baddeleyite-type hafnium oxide, substitutional carbon impurity at the oxygen site complexed with a substitutional fluorine impurity at the oxygen site (CO–FO), most stable geometry for each charge state
functional: r2SCAN
remark: not checked against measurements
algebraically smallest eigenvalue of P_ij, the elastic dipole tensor, in the -1 charge state with E_F at the valence-band edge (positive if the crystal expands): 5.7 eV
second-largest principal value of the elastic dipole tensor P_ij at q = -1 with the Fermi level at the valence band edge (positive sign for expansion): 7.5 eV
highest principal component of the elastic dipole tensor, P_max (charge state -1, Fermi level at the valence band maximum, positive for expansion of the host): 13.4 eV